Calculated properties

HISS + one-dimensional multiphonon theory with HSE06 coupling predicts that a chromium-for-gallium substitution (Cr_Ga) in wurtzite gallium mononitride (total magnetic moment 2 μB for q = +1 and 3 μB for q = 0) (remark: such values missed their lab check badly, and real capture can be far faster) has a σ_p (direct multiphonon, 300 K, q = 0) of 4.6e-19 cm².
HSE06 gives a magnesium monovacancy (V_Mg) in periclase (magnesium monoxide) (charge 0, spin 1, about D4h symmetry, nucleus: O with 5 Mg at 2.01 to 2.06 Å, 3.05 Å from the atom with the most spin, mean of 4 alike) (remark: HSE06, which gave the structure, may spread the hole too far) a ¹⁷O isotropic hyperfine coupling constant of -2.60 MHz, a ¹⁷O dipolar hyperfine coupling T (A∥ = a_iso + 2T) of 2.26 MHz, a ∫(ρ↑ − ρ↓) dV over the atom's Voronoi cell of 0.050 electrons, a local s-channel spin population (PAW-sphere projection) of 0.001 electrons and a l = 1 component of the spin population in the atom's PAW sphere of 0.045 electrons.
RPBE gives Cu ad-cluster of 6 atoms on Ta(110) (lowest-energy geometry found, no chemical reaction with the support) (remark: the same calculation in r2SCAN+rVV10 missed its lab check) an island binding energy per atom with respect to well-separated adatoms (> 0 if bound) of 0.04 eV, a dissociation energy for loss of one atom as an isolated adatom of 0.10 eV, an excess energy per atom relative to the bulk metal of -0.26 eV, a binding energy per atom relative to free atoms (positive = bound) of 3.30 eV, a ΔE of fission into supported clusters of size 4 and 2 of 0.01 eV and a ΔE of fission into supported clusters of size 3 and 3 of 0.00 eV.
HSE06+D3(BJ) predicts that an O vacancy near the a-HfO2/monolayer-WSe2 interface (layer: amorphous HfO2, distance from interface 2: 5.0 Å, bonded atoms: 3 Hf) (remark: one site in one model; one charge is only metastable; the defect moves or rebonds away from this site; a lower structure may be missing; this method missed its lab check) has a defect level (+2/0) above E_V of a-HfO2 of 4.22 eV and a depth of the (+2/0) defect level below the conduction band edge of amorphous HfO2 of 1.33 eV.
HSE06 on r2SCAN+rVV10 geometries predicts that Hf-doped rutile TiO2 (6 Hf replacing Ti in 8 formula units) (one SQS supercell relaxed to zero stress, Cm symmetry) (remark: not checked against measurements) has a calculated bandgap of 4.33 eV.
HSE06 ΔSCF on r2SCAN geometries predicts that a Zn atom (neighbours O at 1.99, 1.99 and 2.00 Å; H at 1.78 Å; nearest metal In at 3.10 Å; 1.78 Å from the defect) at an O vacancy holding one H (charge +1; as H on metal; the missing O was bonded to 1 In and 3 Zn; nearest metals In at 2.0 Å, Zn at 2.1 Å, Zn at 2.2 Å, Zn at 2.7 Å and Zn at 3.2 Å) in a-InGaZnO (In:Ga:Zn = 3:1:1) (remark: not checked against measurements; a learned potential made the glass; without the cell's charged background, about 0.2 eV higher per unit of positive charge) has a core-electron binding energy shift ΔCEBE of Zn 2p from the Zn mean in the defect-free film of 0.63 eV.
RPBE gives Sn ad-cluster of 2 atoms on Ru(0001) (lowest-energy geometry found, no chemical reaction with the support) (remark: the same calculation in r2SCAN+rVV10 missed its lab check) an island binding energy per atom with respect to well-separated adatoms (> 0 if bound) of 0.07 eV, a dissociation energy for loss of one atom as an isolated adatom of 0.13 eV and a binding energy per atom relative to free atoms (positive = bound) of 3.94 eV.
HSE06 + Boltzmann transport with a constant mean free path gives Sc2Ni2Sn (space group P4/mbm) (r2SCAN structure) (remark: not checked against measurements) a [ρ(B) − ρ(0)]/ρ(0) (orbital, B ⊥ J, mean of three axes, Bλ = 100 T nm) of 0.99 %, a [ρ(B) − ρ(0)]/ρ(0) (orbital, B ⊥ J, mean of three axes, Bλ = 1000 T nm) of 28 %, a three-axis-averaged longitudinal orbital magnetoresistance at Bλ = 100 T·nm of 0.30 % and a three-axis-averaged longitudinal orbital magnetoresistance at Bλ = 1000 T·nm of 5.4 %.
HSE06 predicts that monoclinic (P21/c) ZrO2 with La on 6.25% of the cation sites, compensating vacancies on 1.56% of the O sites and uncompensated vacancies on 1.56% of the O sites (stress-free, one quasi-random Zr30La2O62 cell) (remark: not checked against measurements) has a pseudocubic short-axis length of 5.164 Å, an intermediate axis length of the pseudocubic unit cell of 5.231 Å and a longest pseudocubic lattice constant of 5.337 Å.
r2SCAN gives an added Co atom in a-CaMgSi2O6 (charge state q = 0, lowest-energy site per supercell, averaged over supercells) (remark: a learned potential made the glass) an atoms-in-molecules (AIM) charge on Co of 0.66 e and a spin moment of the whole cell (N↑ − N↓) of 2 Bohr magnetons.
r2SCAN+rVV10 predicts that the reaction SiH2* → SiH* + H* (decomposition of an adsorbed fragment; the group's H moves to a surface Si atom that is two bonds from its site) bridging the two atoms of one dimer (Si and Si) on otherwise clean Si(001)-2×1, with one P atom in the nearest like top site that isn't bonded to the site (2.36 nm² cell) has a d(H–Si) at the TS (bond formed) of 1.68 Å, a TS bond length of the Si–H bond that is cleaved of 1.97 Å and a lower-bound estimate of the transition structure's imaginary frequency of 906 cm^-1.
r2SCAN+rVV10 predicts that pseudomorphic Cu on bare WC(0001), ending in W (3 monolayers) has a work function of 4.56 eV, a minimum interatomic distance between the first monolayer and substrate W of 2.66 Å, a Bader charge per atom in the first layer of -0.19 e, an absolute Hirshfeld spin moment per atom of the top layer of 0.00 Bohr magnetons and a top-layer ε_d relative to E_F of -2.08 eV.